BAs [P63mc], on the lattice of BP / DFT-PBEsol / mean nearest-neighbour distance: 1.954 angstrom / average distance from the As site to its 4 nearest neighbors: 1.958 angstrom